1. near-interface oxygen vacancy in a-SiO2/a-InGaZnO4, structural model 2, 6.4 Å deep in the a-InGaZnO4 layer measured from interface 2, bonded to 2 Ga, 1 In and 1 Zn: HISS (remark: one site in one model; one charge is only metastable; the glass itself may hold the carrier; includes a wider rearrangement of the stack; not converged with the cell's size; a lower structure may be missing; the same calculation in HSE06 missed its lab check) (+2/0) charge transition level above the VBM of amorphous InGaZnO4 3.98 eV